Simulation summary

Sn substituting for Si at the (113) twin boundary in C54 TiSi2, 2.79 solute atoms per nm², with a the shortest axis and c the longest
functional: r²SCAN
shortest Sn–Si interatomic distance: 2.72 Å
shortest Sn–Ti interatomic distance: 2.80 Å
Bader charge qB of the Sn impurity: -0.10 e
additional expansion perpendicular to the boundary plane vs. the clean boundary: 0.12 Å